Computed values

| crystal | space group | theory | result |
|---|---|---|---|
| Ca₂AgN | R3m | r²SCAN | spectral position of the reflectivity minimum 400 nm; reflectance at the dip minimum 34 % |
| Pt2Si3 | Pnma | r²SCAN | perceptual lightness L* 76; color coordinate a* -2; yellowness (b*) 7; chroma (C*ab) 7 |